First-principles data

| compound | space group | theory | formation energy [eV per atom] |
|---|---|---|---|
| Ta2Ni3 | P4/nmm, no. 129 | DFT (LDA) | -0.32 |
| BaCaTi2O6 | P4/mmm, no. 123 | DFT-PBEsol | -3.23 |
| Pt2Cu2Al | R-3m | PET-OMat-S (machine-learned potential) | -0.15 |
| ZrMo2C2 | Immm, no. 71 | r2SCAN+SOC | -0.45 |